Computed values

Compound & Space group & System & Theory & Remark & Result \\
\hline
In3Al2P4Sb & Cm & - & DFT-PBEsol & - & minimum distance between any two atoms 2.371 Å \\
CrO$_2$ & - & (100)-cut slab, ~9 Å thick, outermost O replaced by Se & DFT-PBE & - & magnetization M 0.70 Bohr magnetons per atom \\
(100) ordered Hf$_{0.5}$Ti$_{0.5}$O$_2$ surface & No. 12 & film thickness 6.0 Å & DFT-PBEsol & - & mean nearest-neighbour distance 1.889 Å; geometric slab thickness excluding atomic radii 4.306 Å; minimum distance between any two atoms 1.772 Å \\
MoSeTe & No. 160 & - & DFT (LDA) & - & second-order elastic constant C$_{13}$ 21.71 GPa; second-order elastic constant C$_{33}$ 61.53 GPa; second-order elastic constant C$_{44}$ 24.68 GPa; Poisson's ratio from the Hill-averaged bulk and shear moduli 0.217 \\
(010) Cd$_2$O$_4$Sn surface & No. 55 & film thickness 5.0 Å & HSE06@PBE & - & IP 6.91 eV \\
PdNi5 & C2/m & (100) surface, 15.1 Å film & DFT-PBEsol & - & magnetization M 0.63 Bohr magnetons per atom \\
1T-IrTe$_2$ & - & Nb$_\text{Ir}$ center, 16.7% Nb doping & DFT-PBE & - & N(E) within ~0.4 eV of E$_F$ 0.462 states/eV per atom \\
(100) ordered InP$_{0.8}$As$_{0.2}$ surface & No. 44 & film thickness 6.4 Å & DFT-PBE & - & surface energy σ 0.59 J/m² \\
KO$_{12}$P$_3$Sn$_4$ & No. 161 & - & MACE-MPA-0 (machine-learned potential) & - & E$_{form}$ -2.11 eV per atom \\
Ge$_5$Si$_3$Sn$_4$ & No. 8 & - & PET-MAD-S 1.6 (machine-learned potential) & - & bulk modulus B 58 GPa \\
Fe & - & (001)-cut slab, ~7 Å thick, outermost Fe replaced by Ti & DFT-PBE & doubtful & magnetization M 0.83 Bohr magnetons per atom \\
(110) Co$_2$Mo$_2$Ni surface & No. 139 & film thickness 7.4 Å & DFT-r2SCAN & doubtful & work function 4.27 eV \\